crystal	symmetry	case	theory	result
Pd4Pt4Sn	I4/mmm	-	DFT-r2SCAN	volume 15.5 Å³ per atom
(2 2 1) TaW2B2 surface	P4/mbm	-	DFT-r2SCAN	surface energy per unit area 2.98 J/m^2
(1 0 1) Pb2TiOF6 surface	P1	-	DFT-r2SCAN	surface energy per unit area 0.38 J/m^2
β-calcium tetraborate	-	-	DFT-r2SCAN	K0 144 GPa
Tb5SiSe4	I4/m	-	DFT-r2SCAN	G-modulus 47 GPa; modulus of elasticity 118 GPa
ZrIrSi	Pnma	elements: metals	DFT-r2SCAN	formation energy of the most stable exchange antisite pair 2.56 eV
strontium orthoarsenate	R-3m	-	DFT-r2SCAN	K0 92 GPa
Li3Ta8Ir8Al3Sn5	R3m	-	TASK	calculated bandgap energy 1.19 eV
Be27PoS26	F-43m	-	DFT-r2SCAN	volume 14.8 Å³ per atom
BaAl4O7	Pmn21	-	HSE06 with spin-orbit coupling where it matters, at 300 K	density of states effective mass for electrons mde with the HSE06 hybrid functional 0.41 m₀
Cr8Se13	C2/m	-	DFT-r2SCAN	formation energy from the elements -0.74 eV atom⁻¹
Mg8TiHg7	P4mm	-	DFT-r2SCAN	formation energy from the elements -0.17 eV atom⁻¹
K2Ba3O4	R-3m	-	DFT-r2SCAN	formation energy from the elements -2.20 eV atom⁻¹
MoPt3	C2/m	-	DFT-r2SCAN	formation energy from the elements -0.32 eV atom⁻¹
CaFe15InSi15O48	P1	-	r2SCAN+U	mass density 4.08 g cm⁻³; ΔE vs. competing phases 25 meV atom⁻¹
TiPd2CuIn2	P-3m1	-	DFT-HSE06	magnetic moment 0.00 Bohr magnetons per atom